Computed values

Crystal; Space group; Case; Theory; Remark; Result
ZrCaO2I2; P4mm; -; DFT (PBEsol); doubtful; directionally averaged hole effective mass (harmonic mean) 0.681 m0
NaLiTaNbO6; R3; -; HSE06@PBE; -; calculated E_g^dir 5.085 eV
WPCl; P-6m2; -; DFT-LDA; -; density of states within about 0.2 eV of the Fermi energy 0.681 states/eV per atom
TiTa4NbC6; Cm; -3% uniaxial strain along [010]; PET-OMAD-S (machine-learned potential); -; cell volume per atom 10.7 Å3/atom